DFT results

DFT (PBEsol) run on delafossite AgLuO2 (remark: without LO-TO splitting) finished: highest zone-center phonon frequency = 620 cm⁻¹